Simulation summary

An In atom (with a share of the trapped electrons; neighbours O at 2.19, 2.45 and 2.45 Å; nearest metal Ga at 2.81 Å; 2.55 Å from the defect) at an O vacancy holding one H (charge -1; as H on metal; the missing O was bonded to 1 Ga and 2 Zn; nearest metals Ga at 1.8 Å, Zn at 2.1 Å, In at 2.5 Å, Zn at 3.0 Å and Zn at 3.4 Å) in InGaZnO4 (amorphous) was studied in r2SCAN ΔSCF (remark: not checked against measurements; a learned potential made the glass; metals trap two of the electrons, and in HSE06 such forms are almost never as stable as charge +1; includes a lasting rearrangement of the glass; without the cell's charged background, about 0.2 eV higher per unit of positive charge), where its In 3d core-level binding energy shift relative to the In average in the defect-free film equals 0.39 eV.
An In atom (with a share of the trapped electrons; neighbours O at 2.10, 2.17, 2.25, 2.28 and 2.37 Å; nearest metal In at 2.94 Å; 5.31 Å from the defect) at interstitial H (charge -1; as a hydroxyl; nearest metals In at 2.5 Å, In at 2.5 Å, In at 2.6 Å, In at 2.8 Å and In at 2.8 Å) in In2O3 (amorphous) was studied in HSE06 ΔSCF on r2SCAN geometries (remark: not checked against measurements; a learned potential made the glass; it may ionize in a larger cell; metals trap two of the electrons, and in HSE06 such forms are almost never as stable as charge +1; includes a lasting rearrangement of the glass; without the cell's charged background, about 0.2 eV higher per unit of positive charge), where its In 3d core-level binding energy shift relative to the In average in the defect-free film equals -0.69 eV.